First-principles data

hexagonal RuBa3N3 (P63/m), N_i^{0} defect, 28-site supercell by SOGGA → mean density of states in a window of roughly ±0.4 eV centred on EF 0.640 states/eV per atom
tetragonal Cu2BaO2 (I41/amd), Cs_Ba defect, 1 in every 6 substituted by HSE06 → substitutional energy 3.3 eV
tetragonal Ga4Co2Fe (I4/mmm), V_Co^{0} defect, 28-site supercell by PBEsol → mean density of states in a window of roughly ±0.4 eV centred on EF 0.506 states/eV per atom, net spin magnetic moment per cell 0.062 Bohr magnetons, maximum local spin moment 0.594 Bohr magnetons
orthorhombic Al2GaIn3Sb6 (Pmm2), Ge_Sb defect (site 3 of 4), 1 in every 24 substituted by r2SCAN+D3(BJ) (remark: doubtful) → substitutional energy 0.8 eV